Simulation summary

DFT-r2SCAN predicts that a Ga atom (bonded to 5 O; 3.49 Å from the defect) at an O vacancy holding one H (charge -1; as H on metal; the missing O was bonded to 3 Ga; nearest metals Ga at 1.2 Å, Ga at 1.8 Å, Ga at 2.8 Å, Ga at 2.9 Å and Zn at 3.5 Å) in amorphous GaZnO_x (Ga/Zn = 2/1) (remark: not checked against measurements; a learned potential made the glass; metals trap two of the electrons; without the cell's charged background, about 0.2 eV higher per unit of positive charge; with the core hole its sign may differ) has an initial-state chemical shift of the Ga 1s binding energy from its mean in the defect-free film of -0.35 eV and an initial-state chemical shift of the Ga 1s XPS binding energy from the same atom's defect-free value of 0.01 eV.